Task: estimate the r2SCAN meta-GGA result for an O atom (bonded to 4 Zn at 1.93 to 2.15 Å) in amorphous In-Ga-Zn oxide (In:Ga:Zn = 1:3:6) (defect-free, quenched sample 4) (remark: such values missed their lab check; a learned potential made the glass; the sign means little, as η is near 1).
Answer: nuclear quadrupole coupling constant C_Q of ¹⁷O 2.04 MHz and electric-field-gradient (EFG) asymmetry η 0.98

Task: estimate the HSE06 on r2SCAN geometries result for GaN:Ge (P6₃mc) with [Ge] = 9.2×10²⁰ cm⁻³ (2.08% of Ga sites) (regularly spaced neutral dopants, constrained to the pristine r2SCAN cell, no SO coupling) (remark: this method missed its lab check).
Answer: theoretical host band gap change from the same number of free electrons alone (jellium countercharge, no dopant atoms) -0.102 eV, optical bandgap increase of the undoped host with as many excess electrons in a homogeneous neutralizing background 1.250 eV, electron optical effective mass (undoped host, same electron concentration, jellium background) 0.399 mₑ and unscreened ħω_p (undoped host, same electron count, jellium background) 1.78 eV

Q: What does ωB97M-V/SMD//B3LYP-D4 give for aqueous SiH-NH at a corner of the cage Si4(NH)6, whose other corners bear H (before any attack on the bond shown by the dash)?
A: The Wiberg index of the scissile Si–N bond to the leaving group is 0.76, the IAO charge on the central Si atom is 1.47 e, the IAO atomic charge on the departing N atom is -1.20 e, the highest occupied MO energy is -9.244 eV and the lowest unoccupied molecular orbital (LUMO) energy (state may be diffuse) is 0.757 eV.

Q: What does DD-r2SCAN give for a chromium atom occupying a silicon lattice site in α-quartz SiO2 in P3_221 (global-minimum configuration found for each charge state) (remark: the supercell may bias an open shell's anisotropy; not checked against measurements)?
A: The lowest eigenvalue of the elastic dipole tensor in charge state 0 (positive for lattice expansion) is 0.1 eV, the intermediate principal elastic dipole component, charge 0 (sign convention: positive = expansive) is 1.1 eV and the maximum eigenvalue of the elastic dipole tensor Pij for q = 0 (positive = expansive) is 2.7 eV.

Task: estimate the r2SCAN with HSE06 band edges result for a titanium atom occupying a zirconium lattice site in HfZrO4 in Cmmm (remark: such peaks were too low in GaN; this method missed its lab check on levels).
Answer: peak emission energy Eem for hole capture at charge -1 (if radiative) 2.89 eV

Q: What does optB88-vdW//rev-vdW-DF2 give for cyclo[CH2CH2CH2CHCH] adsorbed on Si/Ti-terminated C54-TiSi2(131) (axes a < b < c) (remark: the same calculation in rev-vdW-DF2 missed its lab check)?
A: The energy of adsorption (negative = exothermic) is -1.26 eV and the formation energy referenced to gas-phase CH4 and H2 is 3.54 eV.

Task: estimate the r2SCAN+rVV10 result for SiCl4 on hydroxylated rutile SnO2(110) (4.7 terminal OH, 4.7 bridging OH per nm²) (molecularly adsorbed at 0.78 per nm²).
Answer: shortest donor-H-to-acceptor distance in O-H···Cl hydrogen bonds from the surface 2.56 angstrom and largest change in silicon-chlorine bond length on adsorption 0.003 angstrom

Task: estimate the rev-vdW-DF2 result for the reaction Ru(C6H6)* → Ru(cyclo[CCHCHCHCHCH])* + H* on Al-terminated RuAl(100).
Answer: length of the breaking C-H bond in the transition state 1.75 angstrom, modulus of the imaginary harmonic frequency of the transition structure on a rigid slab 1208 cm⁻¹, net Bader charge on the adsorbate in the activated complex -2.33 e and zero-point energy correction to the forward activation energy -0.23 eV

Task: estimate the HSE06-D3(BJ)//r2SCAN+rVV10 result for the reaction AsH3(g) + H* → AsH2* + H2(g) (exchange with a surface group; the two bonds swap partners) at a surface Si atom on (2×1) phase of H-covered Si(001) (2.36 nm² surface cell) (remark: not checked against measurements).
Answer: activation energy from the adsorbed state 2.09 eV, apparent barrier referenced to separated reactants 1.76 eV, backward barrier from the adsorbed products 2.32 eV and overall reaction barrier, maximum energy rise from any state to a subsequent state, including product desorption 2.09 eV

Q: What does HSE06 hybrid DFT give for HfOsSi in P-62m (remark: not checked against measurements; the lattice has imaginary phonons at 295 K in one or more functionals)?
A: The product of bulk resistivity and electron mean free path for current along a, with constant mean free path is 39.0 ×10⁻¹⁶ Ω m², the ρ₀λ product along c (constant mean free path approximation) is 7.01 ×10⁻¹⁶ Ω m² and the ρλ averaged over directions at constant λ is 15.5 ×10⁻¹⁶ Ω m².

Q: What does r2SCAN meta-GGA give for Al at the coincidence interface of Cu(111) with Ti(0001) (one solute atom per 0.66 nm², matched at 4:3 surface cells, rotated by 30°, Ti strained by -0.6% and -0.6%) (remark: this method missed its lab check; an idealized interface, with no sites tried inside the Ti; the conductor would break within itself first)?
A: The Rice-Wang embrittlement energy per solute atom, signed negative for embrittlers and positive for cohesion enhancers, solute ending up on the Cu fracture surface is -0.16 eV and the ΔW_sep per unit area, solute staying with the Cu slab on separation is -0.04 J/m2.

Q: What does r2SCAN on HSE06 geometries give for a titanium atom occupying a silicon lattice site in beta-Si3N4 in P6_3/m (charge -2, spin 1, about Cs symmetry, nucleus: Si with 4 N at 1.63 to 1.76 Å, 3.0 Å from the atom with the most spin, mean of 2 alike) (remark: the isotropic part lacks core polarization)?
A: The isotropic ²⁹Si hyperfine parameter A_iso is -23.8 MHz and the b(²⁹Si) (A∥ = a + 2b) is -0.89 MHz.

Q: What does ωB97M-V//PBE0-D3(BJ) give for the gas-phase reaction LaCp2F → LaCp2 + F (remark: not checked against measurements)?
A: The bond-breaking enthalpy at 298 K is 660.6 kJ mol⁻¹, the reaction free energy at 298 K and 1 bar is 630 kJ mol⁻¹, the reaction free energy at 500 K and 1 bar is 608 kJ mol⁻¹ and the reaction free energy at 700 K and 1 bar is 585 kJ mol⁻¹.

Task: estimate the a collision-limit estimate on CCSD(T)//PBE0-D3(BJ) result for the gas-phase reaction BH2(iPr) → BH2 + iPr (remark: not checked against measurements).
Answer: log10 of the upper-bound first-order rate constant (s⁻¹) in the high-pressure limit at 200 °C -26.0, log10 of the upper-bound first-order rate constant (s⁻¹) in the high-pressure limit at 300 °C -18.2 and log10 of the upper-bound first-order rate constant (s⁻¹) in the high-pressure limit at 400 °C -12.7

Q: What does HSE06 hybrid DFT give for a Si dangling bond (backed by two Si and one O) near the interface of Al2O3 on Si(001) (0.6 Å into the Si from interface 1, the upper (001) face of Si against Al2O3, total charge +1, reaction: Si-H + H in a bond of the channel → bare Si + H2) (remark: one path at one site in one model; an end point may not be fully relaxed; more than one step, with one saddle converged; this method missed its lab check)?
A: The ΔETS relative to a lone neutral dangling bond, H2 gas and a hole at Ev of Si is 0.32 eV.

Q: What does r2SCAN+rVV10 give for free-standing TiO2(110) (α-PbO2-type parent phase, Pbcn, No. 60, thickness of 5 cation layers) (hkl relative to a 4.5 Å × 5.5 Å × 4.9 Å cell, unpassivated) (remark: not checked against measurements)?
A: The d_1,2 (cation layers numbered from the surface, mean of both surfaces) is 3.471 angstrom and the d_2,3 (cation layers numbered from the surface, mean of both surfaces) is 3.467 angstrom.

Task: estimate the r2SCAN+rVV10//rev-vdW-DF2 result for transfer of the cyclic CCHCHCHCH ligand from adsorbed Ru(cyclo[CCHCHCHCH])(C2H5)(CO)2 to the Ru(10-15) surface, giving Ru(C2H5)(CO)2* and cyclo[CCHCHCHCH]* (remark: this method puts whole depositions too far uphill).
Answer: energy change of the surface reaction, each species adsorbed on its own -0.80 eV

Q: What does LAK on r2SCAN geometries give for a Ga atom (bonded to 4 O; to 5 O without the defect; 3.90 Å from the defect) at an O vacancy (charge +2; the missing O was bonded to 3 Ga; nearest metals Ga at 1.9 Å, Ga at 2.0 Å, Ga at 2.1 Å, Ga at 2.7 Å and Ga at 2.9 Å) in glassy Ga2O3 (remark: such values missed their lab check; a learned potential made the glass)?
A: The C_Q (e²qQ/h) of ⁷¹Ga is 23.9 MHz.

Task: estimate the HSE06 hybrid DFT result for vacant O site in amorphous In–Ga–Zn oxide (In:Ga:Zn = 1:1:4) (averaged across samples) (remark: a learned potential made the glass; not checked against measurements; the RPA puts such levels lower in energy).
Answer: depth of the thermodynamic transition level ε(+2/0) below the CBM, using the most stable site for each charge -0.15 eV

Q: What does DFT-LDA give for rutile-phase TiO2 doped substitutionally with 1 Al in place of Ti and interstitially with 1 H per 8 formula units ((101) epilayer commensurately strained on RuO2, most stable atomic arrangement identified, sp. gr. P1, crystallographic axes of ideal rutile) (remark: not checked against measurements; for one orientation of the dopants)?
A: The a-axis lattice constant is 4.637 angstrom, the lattice parameter b is 4.357 angstrom, the c-axis length is 2.921 angstrom, the Vf.u. is 29.50 Å3 and the greatest deviation of any interaxial angle from 90° is 0.6 °.

Task: estimate the r2SCAN+rVV10 on rev-vdW-DF2 geometries result for an ordered monolayer of the thiol C2H6S (R-SH → RS* + ½ H2, R = ethyl) on adsorbate-free Cu(100) surface (coverage 5.26 molecules nm⁻², 2 per surface cell) (remark: this kind of calculation missed its lab check; without the metal adatoms that real thiolates bind; such changes were mostly too negative).
Answer: change in work function after coating (Δφ) -2.04 eV

Task: estimate the ωB97X-D3(BJ) result for gaseous ReF5⁻ (quartet, anion of: rhenium pentafluoride).
Answer: charge on the Re atom from Hirshfeld population analysis (HPA) 0.54 e, algebraically smallest Hirshfeld charge of an individual fluorine atom -0.34 e, highest q_Hirshfeld among the F atoms -0.29 e, Re Hirshfeld spin population 2.43, lowest Hirshfeld spin population among the fluorine atoms 0.07 and highest F Hirshfeld spin population 0.13

Task: estimate the a collision-limit estimate on ωB97M-V//PBE0-D3(BJ) result for the gas-phase reaction PCl2(NHMe) → PCl2 + NHMe (remark: not checked against measurements).
Answer: log10 of the upper-bound first-order rate constant (s⁻¹) in the high-pressure limit at 200 °C -17.2, log10 of the upper-bound first-order rate constant (s⁻¹) in the high-pressure limit at 300 °C -10.9 and log10 of the upper-bound first-order rate constant (s⁻¹) in the high-pressure limit at 400 °C -6.5

Task: estimate the harmonic transition-state theory on rev-vdW-DF2 result for the reaction SiH2I* → SiH2* + I* on Ni/Si-terminated NiSi(111) (remark: this method missed its lab check on barriers).
Answer: log10 kf(200 °C) in s⁻¹ 10.8, log10 kf(300 °C) in s⁻¹ 11.1, log10 kf(400 °C) in s⁻¹ 11.4 and lg(k_rev/s⁻¹) at 300 °C, site-normalised, unit coverages 6.5